Simulation summary

Within r²SCAN shifted to the HSE06 gap, NaPuF4 in No. 123 is found to have an ordinary index n_o at 589 nm (E ⊥ c) of 1.54 and a refractive index at 589 nm for light polarized along c of 1.52. Experimentally, NaPuF4 (phase not stated) has a refractive index of 1.523 (least principal value).
InHfTe2 in No. 160 was studied in r²SCAN+rVV10, where its R at λ = 450 nm equals 35 %, its R at λ = 550 nm equals 34 %, its R at λ = 633 nm equals 44 % and its R at λ = 650 nm equals 46 %.
La2Pd6Sb3 in No. 189 was studied in DFT (r2SCAN), where its average imaginary part of the interband relative permittivity (800–2500 nm) equals 36.
Co3Sb(PO4)4 in Pm was studied in r²SCAN+U, where its phosphorus 3p occupation number per atom equals 1.1, its phosphorus 3p band centre (filled states only, valence band top at zero) equals -6.22 eV, its oxygen 2p occupation number per atom equals 5.0 and its oxygen 2p band centre (filled states only, valence band top at zero) equals -4.17 eV.
Within r²SCAN+rVV10, Cs(NH3)2Te in No. 15 is found to have an imaginary dielectric function ε_2 (interband only) at 3 eV of 2.5 and an imaginary dielectric function ε_2 (interband only) at 5 eV of 3.2.
ScTaPd14 in P4/mmm was studied in DFT (r2SCAN), where its product of resistivity and electron mean free path along the least favourable axis equals 13.7 ×10⁻¹⁶ Ω m².
Within r²SCAN+U, BiMgCo3O8 in No. 166 is found to have an electron density-of-states effective mass of 1.0 m0, a conduction-band effective DOS at room temperature of 2.7e+19 cm^-3, a spacing of the two lowest CBs of 2.56 eV, a m_h of 4.2 m0, a hole DOS mass m_dh of 14 m0 and an effective density of states in the valence band at room temperature of 1.3e+21 cm^-3.
Within DFT (r2SCAN), Cs2Tl2ZnF6 in No. 12 is found to have a shortest Zn–F bond length of 2.01 Å, a shortest Tl–F bond length of 2.49 Å and a shortest Cs–F bond length of 2.88 Å.